Calculated properties

orthorhombic AgAlS<sub>2</sub> (silver aluminium sulfide) (space group Pna2<sub>1</sub>), +3% uniaxial strain along [001], other dimensions held
functional: optB88-vdW
CBM effective mass: 0.22 m0

triclinic C<sub>10</sub>H<sub>5</sub>Cl<sub>2</sub>NO<sub>2</sub> (space group P-1), at 3 GPa
functional: r2SCAN-L
remark: doubtful
CBM effective mass: 5.75 m0

rhombohedral SnAsS<sub>3</sub> (space group R-3)
functional: TASK
CBM effective mass: 0.78 m0

monoclinic InCu<sub>7</sub>O<sub>4</sub> (space group C2/m)
functional: vdW-DF-cx
CBM effective mass: 0.19 m0

monoclinic SbAsTe<sub>3</sub> (space group P2<sub>1</sub>/m)
functional: optB88-vdW
CBM effective mass: 0.10 m0

tetragonal CsNa<sub>2</sub>AsSe<sub>4</sub> (space group I-42m)
functional: DFT-PBEsol
CBM effective mass: 0.70 m0

SrCu2O2 (space group I41/amd), -1% biaxial strain in the (100) plane
functional: DFT-HSE06
CBM effective mass: 0.35 m0

tetragonal MgZnO<sub>2</sub> (space group I-42d), +0.75% biaxial strain in the (001) plane
functional: DFT-HSE06
CBM effective mass: 0.32 m0

pyrochlore-type scandium disilicate
functional: DFT-r2SCAN
CBM effective mass: 1.81 m0

orthorhombic TlPbI<sub>2</sub>Br (space group Pmmm)
functional: DFT-PBEsol
CBM effective mass: 0.56 m0

Be2HgZn2Se5 (space group R3m), +1.5% uniaxial strain along [11-20]
functional: DFT-r2SCAN
CBM effective mass: 0.15 m0

AgAlHBr3 (space group P1)
functional: DFT-r2SCAN
CBM effective mass: 1.20 m0

CsBiSSe (space group R3m), +0.8% biaxial strain in the (0001) plane
functional: DFT (LDA)
CBM effective mass: 0.19 m0

monoclinic ScAlN<sub>2</sub> (space group C2/m)
functional: DFT-PBEsol
CBM effective mass: 0.34 m0

tetragonal CaB<sub>2</sub>S<sub>4</sub> (space group I4/m)
functional: TASK
CBM effective mass: 1.30 m0

rhombohedral SrNiSb<sub>2</sub>O<sub>6</sub> (space group R3)
functional: DFT-r2SCAN
CBM effective mass: 1.89 m0